Calculated properties

hybrid DFT (HSE06) gives substitutional N at the O site in a-InGaZnO with In:Ga:Zn = 3:1:2 (where the removed O had bonds to Zn (1.93 and 2.22 Å) and In (2.17 and 2.26 Å)) (remark: a learned potential made the glass; not checked against measurements, and a related check on crystals missed; a single hole may be bound too weakly; one site in one model; includes a lasting rearrangement of the glass) a donor ionization energy (+1/0) of 0.41 eV and a charge-state transition level (+1/0) referenced to the VBM of 1.60 eV.

HSE06 on r²SCAN geometries predicts that an O atom (bonded to 1 Ga and 3 Zn; 3.50 Å from the defect) at interstitial H (charge +1; as a hydroxyl; nearest metals Zn at 2.5 Å, Ga at 2.7 Å, In at 2.8 Å, Zn at 3.0 Å and Zn at 3.1 Å) in amorphous In-Ga-Zn oxide (In:Ga:Zn = 1:3:6) (remark: such values missed their lab check; a learned potential made the glass) has a NQCC C_Q for ¹⁷O of -2.08 MHz.

HSE06 on r²SCAN geometries predicts that an O atom (bonded to 2 Ga and 2 Zn; 2.54 Å from the defect) at an O vacancy holding one H (charge -1; as H on metal; the missing O was bonded to 2 Ga and 1 Zn; nearest metals Ga at 1.4 Å, Zn at 1.8 Å, Ga at 2.2 Å, Ga at 3.1 Å and Ga at 3.2 Å) in amorphous Ga-Zn-O with Ga:Zn = 2:1 (remark: such values missed their lab check; a learned potential made the glass; metals trap two of the electrons) has a NQCC C_Q for ¹⁷O of -3.32 MHz.

PBEsol + Landauer transport predicts that the (21-31) twin boundary in hcp Ti (remark: the same calculation in r2SCAN missed its lab check; may depend on the cell's size; its magnetic state is unsure) has a spin-up specific resistance of 5.55 fΩ m² and a spin-down resistance-area product of 5.55 fΩ m².

LAK on r²SCAN geometries gives a Zn atom (bonded to 4 O; 2.92 Å from the defect) at an O vacancy (charge +2; the missing O was bonded to 1 In, 2 Ga and 1 Zn; nearest metals In at 1.9 Å, Ga at 2.2 Å, Zn at 2.2 Å, Ga at 2.3 Å and Zn at 2.9 Å) in non-crystalline In–Ga–Zn oxide with [In]:[Ga]:[Zn] = 2:1:1 (remark: such values missed their lab check; a learned potential made the glass) a ⁶⁷Zn NMR quadrupolar coupling parameter C_Q of 23.3 MHz.

DFT (PBEsol) gives the band of the C-O stretch of CO bonded to three Rh (one mode per cell) at the reacting site after the step CoCp(CO)2 → Co(C5H5)(CO)* + CO* on Rh(111) (clean) (1.0 nm² supercell) (remark: the product may have lower forms) a mean length of the bonds involved in the stretch of 1.198 Å.

HSE06 on r²SCAN geometries predicts that an O atom (bonded to 1 In and 2 Ga; 3.57 Å from the defect) at interstitial H (charge +1; as a hydroxyl; nearest metals Ga at 2.5 Å, Ga at 2.6 Å, In at 2.7 Å, Ga at 3.2 Å and Ga at 3.4 Å) in amorphous In-Ga-O with In:Ga = 1:5 (remark: such values missed their lab check; a learned potential made the glass; includes a lasting rearrangement of the glass) has a NQCC C_Q for ¹⁷O of 3.57 MHz.

harmonic transition-state theory on r²SCAN+rVV10//rev-vdW-DF2 predicts that the reaction Ir(PF3)* → Ir* + PF3* on Si-terminated IrSi(011) (axes b < a < c) precovered with 16.5 Si per nm² (1.57 nm² cell) (remark: the same calculation in rev-vdW-DF2 missed its lab check on clean surfaces' barriers; the surface itself rearranges; the layer rearranges into a higher form than its reference, and a lower one may exist; only an estimate, as no saddle converged) has a 200 °C forward rate constant, log10(k/s⁻¹) of -1.2, a 300 °C forward rate constant, log10(k/s⁻¹) of 1.5 and a 400 °C forward rate constant, log10(k/s⁻¹) of 3.3.

hybrid DFT (HSE06) gives La on Hf's site next to Sc on Hf's site in HfZrO4 (Pc) (polar orthorhombic phase, Hf and Zr in alternate (001) planes, charge -1, spin 1/2, about C1 symmetry, nucleus: O with 2 Hf at 2.05 to 2.15 Å and 1 Zr at 2.15 Å, 4.55 Å from the atom with the most spin) (remark: this charge is never the stable one) a ¹⁷O HFC principal value A_ii (lowest in magnitude) of 0.01 MHz, an intermediate-magnitude principal value of the ¹⁷O hyperfine tensor of -0.08 MHz, a ¹⁷O HFC principal value A_ii (greatest in magnitude) of -12.5 MHz and a core contribution to the ¹⁷O Fermi contact term of 3.43 MHz.

DFT (r2SCAN) gives the (Al_{Zn}–H_{i}) defect complex in ZnTe (charge 0, C3v symmetry, local vibrational mode: the 2nd highest of 3, a bend or wag of H across its bond to Al, 2-fold degenerate) a H→D isotope shift of the defect's harmonic vibrational frequency of -207.2 cm-1 and a ν(H)/ν(D) (harmonic, H → D at the defect) of 1.406.

rev-vdW-DF2 predicts that the reaction Mo(N(CH3)2)2* → Mo(N(CH3)2)* + N(CH3)2* on Mo/Si-terminated tetragonal MoSi2(110) (remark: this method puts whole depositions too far uphill) has a reaction energy for separately adsorbed reactants and products of 0.97 eV.

RPBE//rev-vdW-DF2 gives Ni(NO) on Al-terminated NiAl(100) (remark: the same calculation in rev-vdW-DF2 missed its lab check; some starts fell apart, so it may be short-lived) an E_f (vs. Ni(s), NH3(g), H2O(g), H2(g)) of 1.43 eV.

optB88-vdW//rev-vdW-DF2 predicts that the reaction RuCl2(CO)3* + Al* → RuCl(CO)3* + AlCl* on Al-terminated RuAl(100) precovered with 14.9 Al per nm² (1.61 nm² cell) (remark: the same calculation in rev-vdW-DF2 missed its lab check on clean surfaces' barriers; the surface itself rearranges; it may split as it lands; the layer is metastable; no saddle was found on the path) has a peak energy of the proposed reaction pathway with respect to the separately adsorbed reactants of 0.24 eV.

transition-state theory with Eckart tunneling on r²SCAN-D4//ωB97X-D3(BJ) gives the gas-phase reaction SiHCl2F + HF → SiCl2F2 + H2 (remark: the same calculation in ωB97M-V missed its lab check on rates) a log₁₀ of the second-order rate constant (cm³ molecule⁻¹ s⁻¹) in the infinite-pressure limit at 100 °C of -29.1, a log₁₀ of the second-order rate constant (cm³ molecule⁻¹ s⁻¹) in the infinite-pressure limit at 200 °C of -25.8, a log₁₀ of the second-order rate constant (cm³ molecule⁻¹ s⁻¹) in the infinite-pressure limit at 300 °C of -23.6 and a log₁₀ of the second-order rate constant (cm³ molecule⁻¹ s⁻¹) in the infinite-pressure limit at 400 °C of -22.1.

PBEsol on r²SCAN geometries predicts that W migration by the vacancy mechanism in ZrC (Fm-3m) (on Zr's site, paired with a vacancy of Zr) (remark: not checked against measurements; a lower path may be missing; activation energies built on it missed their lab check) has a barrier to long-range 3D migration of 6.12 eV and an E_saddle,max (solute hops) − E_min (solute–vacancy pair) of 6.12 eV.

HSE06 on r²SCAN geometries predicts that an O atom (bonded to 1 Ga and 3 Zn; 3.97 Å from the defect) at an O vacancy holding one H (charge +1; as H on metal; the missing O was bonded to 2 In and 2 Zn; nearest metals Zn at 1.9 Å, In at 2.0 Å, Zn at 2.3 Å, In at 2.4 Å and Ga at 3.4 Å) in amorphous InGaZnO4 (cooled at 3 K/ps) (remark: such values missed their lab check; a learned potential made the glass; the sign means little, as η is near 1) has a NQCC C_Q for ¹⁷O of -2.96 MHz.

DFT (PBEsol) predicts that Mn at the (114)[1-10] Σ9 STGB of fcc Ir (solute concentration per unit boundary area: 0.8 nm⁻²) (remark: the same calculation in r2SCAN missed its lab check; a lower structure may exist) has a segregation energy at the most stable site, relative to the most stable site in bulk Ir (negative = bound) of -0.06 eV.

DFT (r2SCAN) gives an O atom (bonded to 2 In and 1 Ga; 2.98 Å from the defect) at an O vacancy holding two H (charge 0; as two H on metals; the missing O was bonded to 4 In; nearest metals In at 2.2 Å, In at 2.2 Å, In at 2.3 Å, In at 2.4 Å and Ga at 3.7 Å) in amorphous In-Ga oxide (In:Ga = 2:1) (remark: such values missed their lab check; a learned potential made the glass; the sign means little, as η is near 1) a NQCC C_Q for ¹⁷O of 4.30 MHz and a η (EFG) of 0.92.

LC-ωPBE-D3(BJ)/SMD//B3LYP-D4 gives the aqueous cleavage of the Si-Ge bond of Si(OH)2-Ge on an edge of a ten-atom cage cut from silicon and capped with H, as on a (100) face, with Si elsewhere (a cluster model of SiGe) by HF2⁻ (associative pathway, 3 additional explicit waters, etchant concentration 1 mol/L) (remark: this method missed its lab check) a G(product complex) − G(separated reactants) at 25 °C of -56.5 kJ mol⁻¹.

r²SCAN with HSE06 band edges predicts that a Br_{O} center in normal spinel MgAl2O4 (remark: the carriers may be the host's own; a charge may not be stable; the host's gap may be too narrow; this method missed its lab check) has a charge-state transition level (+2/+1) referenced to the VBM of 0.54 eV and a charge-state transition level (+2/+1) under the CBM of 6.64 eV.

HISS gives a vacancy of N next to interstitial H in β-Si3N4 (P63/m) (on the N site with 3 Si neighbours at a mean 1.73 Å, net spin 1 μB at charge +1 and 0 μB at charge 0, in a metastable form at charge 0) (remark: one charge is never the lowest (negative U); this method missed its lab check) a charge-state transition level (+1/0) referenced to the VBM of 2.33 eV and a donor ionization energy (+1/0) of 4.30 eV.

DFT (PBEsol) predicts that Co (P6_3/mmc) (under (0001)[2-1-10] shear, all other stress components relaxed) (remark: past the first instability in PBEsol) has a total magnetic moment per 2-atom cell at 12.2% shear strain of 3.18 Bohr magnetons, a total magnetic moment per 2-atom cell at 14% shear strain of 3.19 Bohr magnetons, a total magnetic moment per 2-atom cell at 14.9% shear strain of 3.19 Bohr magnetons, a total magnetic moment per 2-atom cell at 16.2% shear strain of 3.2 Bohr magnetons and a total magnetic moment per 2-atom cell at 17.5% shear strain of 3.21 Bohr magnetons.

PBEsol on HSE06 geometries gives the (Si_{Zr}–H_{i}) defect complex in monoclinic ZrO2 (charge 0, spin 1/2, about C1 symmetry, nucleus: O with 1 Si at 1.66 Å and 2 Zr at 2.15 to 2.20 Å, 1.66 Å from the atom with the most spin) (remark: this charge is never the stable one) an isotropic ¹⁷O hyperfine constant A_iso of -50.2 MHz, a ¹⁷O anisotropic hfi parameter (A∥ − a)/2 of -12.7 MHz, an electric quadrupole interaction constant eQV_zz/h of O-17 of -2.60 MHz and a Voronoi spin population of the atom of 0.077 electrons.

hybrid DFT (HSE06) predicts that Ga on Si's site next to Sc on Si's site in 4H-SiC (P63mc) (4H polytype, charge -1, spin 1/2, on the hexagonal site of Si and the quasi-cubic site of Si, about Cs symmetry, nucleus: Sc with 4 C at 2.10 to 2.17 Å, part of the defect, 2.12 Å from the atom with the most spin) (remark: transition-metal guests' couplings missed their lab check) has an isotropic ⁴⁵Sc hyperfine coupling constant A_iso of 48.8 MHz and a ⁴⁵Sc dipolar hyperfine coupling constant T (A_∥ = a_iso + 2T) of 33.0 MHz.

DFT (r2SCAN) predicts that V_Ge near the interface of HfO2-capped SiO2 on Si0.5Ge0.5(001) strained to Si (site 1.7 Å inside Si0.5Ge0.5 from interface 1, where the upper (001) face of Si0.5Ge0.5 meets SiO2, with 4 Si nearest neighbours) (remark: one site in one model; includes a wider rearrangement of the stack; the same calculation in HSE06 missed its lab check) has a thermodynamic charge transition level ε(0/-1) referenced to the Si0.5Ge0.5 valence band maximum of 0.00 eV.

RPBE gives H diffusion along the coincidence interface of Ru(0001) with Ti(0001) (16:13 coincidence cell, rotation angle 13.9°, Ti strained by 2.2% and 2.2%) (remark: the same calculation in r2SCAN missed its lab check; an idealized interface; metastable, as the host can rebuild around the defect) an energy of H in the substitutional position above its ground-state configuration there of 2.01 eV.

r²SCAN+rVV10 gives the W/o-Hf0.5Zr0.5O2/W stack in short circuit ((001)-oriented Pca2_1 film, (110)-oriented metal) (8 cation layers, ordered alloy, bcc W lattice-matched to the film, abrupt monodomain, P measured from cubic fluorite, top interface fully V-substituted in its outermost cation plane plus an extra 1/2 O per outermost cation, polarization directed away from the top interface) (remark: the same calculation in HSE06 missed its lab check; sensitive to spin) an electron barrier height for polarization directed away from the interface of 2.05 eV, an electron barrier Φ_e at the interface with positive bound polarization charge of 2.03 eV, a hole injection barrier at the electrode from which the polarization points away of 2.60 eV and a hole Schottky barrier height with polarization pointing toward the interface of 2.62 eV.

HSE06 ΔSCF on r²SCAN geometries gives an O atom (neighbours Ga at 1.82 Å (which has 4 O), Ga at 1.87 Å (4 O), Ga at 2.11 Å (6 O)) in Ga2O3 (amorphous) (non-defective cell, melt-quench realization 5) (remark: not checked against measurements; a learned potential made the glass) an oxygen 1s core-level binding energy minus its mean value in the film without defects of 0.21 eV.

rev-vdW-DF2//r²SCAN+rVV10 gives the removal of one surface atom as MgBr2(g) on surface obtained from hydroxylated MgO(111) (13.1 bridging OH per nm²) by 3.3 OH-to-Br substitutions per nm² (surface unit cell of 0.92 nm²) (remark: not checked against measurements; an upper bound) a ΔE_removal at the most favorable site found, with any ligands drawn from the surface of 4.70 eV.

hybrid DFT (HSE06) gives the (Bi_{Si}–C_{Si}) defect complex in Si (M_tot = 0 μ_B at q = +1, M_tot = 1 μ_B at q = 0) (remark: such barriers missed their lab check, and real ones can be far lower) a Marcus barrier for electron capture in charge state +1 of 0.01 eV, a classical hole capture barrier at charge 0 from the configuration coordinate diagram of 0.12 eV and a Marcus barrier for hole capture in charge state 0 of 0.27 eV.

binary-encounter-Bethe (BEB) theory on G0W0 levels//ωB97X-D3(BJ) gives gaseous Zn(NH2) (name: amidozinc) (remark: not checked against measurements) a total electron impact ionisation cross-section at 50 eV of 5.86 Å², a total electron impact ionisation cross-section at 70 eV of 6.24 Å², a total electron impact ionisation cross-section at 100 eV of 6.22 Å², a total electron impact ionisation cross-section at 200 eV of 5.36 Å², a total electron impact ionisation cross-section at 500 eV of 3.55 Å² and a total electron impact ionisation cross-section at 1000 eV of 2.30 Å².

r²SCAN+rVV10 predicts that the removal of one surface atom as InBr3(g) on clean InP(110) surface after uptake of 5.4 Br atoms/nm² (surface unit cell of 1.47 nm²) (remark: not checked against measurements; a rebuilt layer, which a real surface needn't reach; an upper bound) has a ΔE_removal at the most favorable site found, with any ligands drawn from the surface of 3.22 eV.